- isolated In⁰–Sn⁰ atom pair, zero of energy at infinitely separated atoms, lowest electronic state obtained: scalar-relativistic MP2 (remark: not checked against measurements) V(r = 1.6 Å) 19.93 eV, V(r = 1.8 Å) 7.844 eV, V(r = 2 Å) 2.418 eV, V(r = 2.2 Å) -0.034 eV, V(r = 2.4 Å) -1.387 eV
- isolated O⁰–I⁰ atom pair, zero of energy at infinitely separated atoms, lowest electronic state obtained: scalar-relativistic LDA (remark: not checked against measurements) V(r = 0.5 Å) 847.6 eV, V(r = 0.6 Å) 478.2 eV, V(r = 0.7 Å) 286.8 eV, V(r = 0.8 Å) 179.4 eV, V(r = 0.9 Å) 112.8 eV, V(r = 1 Å) 67.68 eV
- an isolated pair of neutral Zn and Pb atoms, lowest electronic state found, relative to the separate atoms: scalar-relativistic r2SCAN (remark: not checked against measurements) V(r = 0.8 Å) 530.1 eV, V(r = 0.9 Å) 329.7 eV, V(r = 1 Å) 208.3 eV
- isolated He⁰–Sc⁰ atom pair, zero of energy at infinitely separated atoms, lowest electronic state obtained: scalar-relativistic ωB97M-V (remark: not checked against measurements) V(r = 3.25 Å) 0.058 eV, V(r = 3.5 Å) 0.030 eV
- isolated Mg⁰–Hf⁰ atom pair, zero of energy at infinitely separated atoms, lowest electronic state obtained: scalar-relativistic r2SCAN (remark: not checked against measurements; lacks spin-orbit coupling, which matters here) V(r = 0.9 Å) 159.0 eV, V(r = 1 Å) 106.0 eV, V(r = 1.1 Å) 70.67 eV, V(r = 1.2 Å) 47.42 eV, V(r = 1.3 Å) 32.27 eV, V(r = 1.4 Å) 22.43 eV
- isolated Se⁰–Pb⁰ atom pair, zero of energy at infinitely separated atoms, lowest electronic state obtained: scalar-relativistic MP2 (remark: not checked against measurements; lacks spin-orbit coupling, which matters here) V(r = 1.1 Å) 150.9 eV, V(r = 1.2 Å) 96.45 eV, V(r = 1.3 Å) 61.99 eV, V(r = 1.4 Å) 39.55 eV, V(r = 1.5 Å) 24.60 eV, V(r = 1.6 Å) 14.49 eV
- isolated O⁰–W⁰ atom pair, zero of energy at infinitely separated atoms, lowest electronic state obtained: scalar-relativistic r2SCAN (remark: not checked against measurements) V(r = 0.5 Å) 865.5 eV, V(r = 0.6 Å) 471.0 eV, V(r = 0.7 Å) 260.2 eV
- isolated Rb⁰–Rh⁰ atom pair, zero of energy at infinitely separated atoms, lowest electronic state obtained: scalar-relativistic MP2 (remark: not checked against measurements) V(r = 0.45 Å) 3416.5 eV, V(r = 0.5 Å) 2443.6 eV, V(r = 0.6 Å) 1359.3 eV, V(r = 0.7 Å) 814.8 eV, V(r = 0.8 Å) 501.4 eV, V(r = 0.9 Å) 305.8 eV
- isolated Cl⁰–Pd⁰ atom pair, zero of energy at infinitely separated atoms, lowest electronic state obtained: scalar-relativistic Hartree-Fock (remark: not checked against measurements) V(r = 0.6 Å) 818.9 eV, V(r = 0.7 Å) 496.7 eV, V(r = 0.8 Å) 296.1 eV, V(r = 0.9 Å) 176.6 eV, V(r = 1 Å) 108.1 eV, V(r = 1.1 Å) 68.06 eV
- isolated Si⁰–Au⁰ atom pair, zero of energy at infinitely separated atoms, lowest electronic state obtained: scalar-relativistic ωB97M-V (remark: not checked against measurements) V(r = 0.25 Å) 10294.8 eV, V(r = 0.3 Å) 6593.6 eV, V(r = 0.35 Å) 4438.4 eV, V(r = 0.4 Å) 3092.5 eV, V(r = 0.45 Å) 2199.6 eV, V(r = 0.5 Å) 1592.4 eV
- an isolated pair of neutral Fe and In atoms, lowest electronic state found, relative to the separate atoms: scalar-relativistic CCSD(T) (remark: not checked against measurements) V(r = 0.8 Å) 366.1 eV, V(r = 0.9 Å) 234.8 eV, V(r = 1 Å) 152.9 eV, V(r = 1.1 Å) 100.7 eV, V(r = 1.8 Å) 4.777 eV, V(r = 2 Å) 1.454 eV
- an isolated pair of neutral Na and Cu atoms, lowest electronic state found, relative to the separate atoms: scalar-relativistic PBE0 (remark: not checked against measurements) V(r = 1 Å) 49.28 eV, V(r = 1.1 Å) 30.07 eV, V(r = 1.2 Å) 18.61 eV, V(r = 1.3 Å) 11.67 eV, V(r = 1.4 Å) 7.337 eV, V(r = 1.5 Å) 4.543 eV